Simulation summary

Crystal  Symmetry  Case  Method  Theoretical band gap [eV]
TiNb2MoCo8  P-4m2  -2% biaxial strain in the (100) plane  GGA-PBE  0.0